{"formula": "Si(001)-(2×1) surface terminated with hydrogen except at the reaction site", "case": "band of the antisymmetric Ge-H stretch of GeH2 bonded to Ge and Si (one mode per cell) at the reacting site after the step Ge2H6(g) → Ge2H5* + H* (at the two atoms of one dimer (bare Si and bare Si)), simulation cell of 2.4 nm²", "xc": "r2SCAN+rVV10", "remark": "the product may have lower forms", "vibrational frequency in the harmonic approximation [cm^-1]": 2111, "band position with Morse anharmonic correction [cm^-1]": 2032, "harmonic frequency of the deuterated isotopologue (D replacing H) [cm^-1]": 1504}
{"formula": "amorphous InGaZnO4 surface with 6.9 OH groups per nm²", "case": "band of the Ga-O stretch of O bonded to Ga, In and Zn (mixed with the Zn-O stretch of O bonded to two Ga and two Zn; one mode per cell) at the reacting site before the step O-H* + O-ZnEt* → (O)2Zn* + C2H6 (earlier: ZnEt2 binds at O-H and loses Et as C2H6), simulation cell of 1.2 nm²", "xc": "r2SCAN+rVV10", "remark": "such values missed their lab check in r2SCAN+rVV10; one small patch, and a learned potential made the glass; less sure, as it couples to atoms that were held", "vibrational frequency in the harmonic approximation [cm^-1]": 523, "harmonic frequency of the deuterated isotopologue (D replacing H) [cm^-1]": 530}
{"formula": "α-cristobalite SiO2(101) with 4.9 single silanols per nm²", "case": "band of the symmetric N-C stretch of CH3 bonded to N (3 modes per cell) at the reacting site after the step Zn-O-H* + Hf(NMe2)4 → Zn-O-Hf(NMe2)3* + HNMe2 (earlier: ZnMe2 binds at O-H and loses Me as CH4, then H2O replaces the grafted group's Me with OH, releasing CH4), 1.6 nm² cell", "xc": "rev-vdW-DF2", "remark": "such values missed their lab check in r2SCAN+rVV10; the product may have lower forms", "harmonic band position averaged over modes with intensities as weights [cm^-1]": 937}
{"formula": "GaN", "case": "P_N-Li_Ga pair, charge -2, C3v symmetry, local vibrational mode: the 7th highest of 7, in a phonon gap", "xc": "r²SCAN", "remark": "its lab check passed, but had no case like this", "vibrational frequency in the harmonic approximation [cm^-1]": 389, "harmonic frequency with ⁶Li replacing ⁷Li at the defect's Li site [cm^-1]": 392}